Computed values

| Formula | Space group | System | Theory | Lowest q = 0 optical phonon frequency ν$_{opt}$ (minus sign if imaginary) [cm^-1] |
|---|---|---|---|---|
| At1 O2 Sb1 | Cmcm, no. 63 | +1% biaxial strain in the (001) plane | r2SCAN+D3(BJ) | -34.09 |